compound, case, functional, remark, result
InSb (F-43m) with Sn replacing 6.25% of the In atoms (9.0×10²⁰ cm⁻³), "neutral dopants in a periodic supercell, lattice constants fixed at the undoped r2SCAN+rVV10 values, without SOC", LAK on r2SCAN geometries, the same calculation in HSE06 missed its lab check, rise of the absorption edge (undoped host with as many electrons in rigid bands) 1.071 eV; optical effective mass (undoped host with as many electrons in rigid bands) 0.210 m_e; unscreened plasma energy (undoped host with as many electrons in rigid bands) 2.43 eV
CdTe (F-43m) with Li replacing 1.56% of the Cd atoms (2.3×10²⁰ cm⁻³), "neutral dopants in a periodic supercell, lattice constants fixed at the undoped r2SCAN+rVV10 values, without SOC", TASK on r2SCAN geometries, the same calculation in HSE06 missed its lab check, rise of the absorption edge (undoped host with as many holes in rigid bands) 0.161 eV; optical effective mass (undoped host with as many holes in rigid bands) 0.604 m_e; unscreened plasma energy (undoped host with as many holes in rigid bands) 0.718 eV
InAs (F-43m) with Ca replacing 1.56% of the In atoms (2.8×10²⁰ cm⁻³), "neutral dopants in a periodic supercell, lattice constants fixed at the undoped r2SCAN+rVV10 values, without SOC", TASK on r2SCAN geometries, the same calculation in HSE06 missed its lab check, rise of the absorption edge 0.284 eV; optical effective mass of the holes 0.504 m_e; unscreened plasma energy 0.871 eV
F-43m phase of InP with Hg-for-In substitution at 6.25% of the In positions (doping level 1.2×10²¹ cm⁻³), "neutral dopants in a periodic supercell, lattice constants fixed at the undoped r2SCAN+rVV10 values, without SOC", r²SCAN, the same calculation in HSE06 missed its lab check, rise of the absorption edge 0.361 eV; optical effective mass of the holes 0.534 m_e; unscreened plasma energy 1.78 eV
Zn2SnO4 (P4122) with 6.25% Cl substitution for O (3.1×10²¹ cm⁻³), "periodic array of neutral dopants, site beside 3 Zn and 1 Sn, at the undoped r2SCAN lattice, no spin-orbit coupling", HSE06 on r2SCAN geometries, this method missed its lab check, rise of the absorption edge (undoped host with as many electrons in rigid bands) 1.940 eV; optical effective mass (undoped host with as many electrons in rigid bands) 0.567 m_e; unscreened plasma energy (undoped host with as many electrons in rigid bands) 2.74 eV
InGaZnO4:W (R3m) at a doping concentration of 7.7×10²⁰ cm⁻³ (6.25% of Ga replaced), "Ga–Zn layer-segregated crystal, periodically repeated neutral dopant, fixed undoped r2SCAN cell, 3m-symmetric site, no spin–orbit coupling", r²SCAN, "the same calculation in HSE06 missed its lab check; another form is close in energy, and other methods may prefer it", rise of the absorption edge (undoped host with as many electrons in rigid bands) 1.005 eV; optical effective mass (undoped host with as many electrons in rigid bands) 0.391 m_e; unscreened plasma energy (undoped host with as many electrons in rigid bands) 1.64 eV
GaAlAs2 (P-4m2) with Be on 12.5% of the Al sites (1.4×10²¹ cm⁻³), "ordered alloy, periodic array of neutral dopants, at the undoped r2SCAN lattice, no spin-orbit coupling", HSE06 on r2SCAN geometries, this method missed its lab check, rise of the absorption edge 0.313 eV; optical effective mass of the holes 0.486 m_e; unscreened plasma energy 1.97 eV